Computed values

Compound  Symmetry  Method  Result
Mg2ZnSeS2  #36  HSE06 hybrid DFT  calculated smallest direct band-gap energy E_g,dir 3.78 eV; calculated SOC-corrected band gap 3.71 eV; theoretical density 3.11 g/cm³; energy relative to competing phases 29 meV/atom
ordered Mg0.2Zn0.8Se  #156  HSE06 hybrid DFT  calculated smallest direct band-gap energy E_g,dir 2.52 eV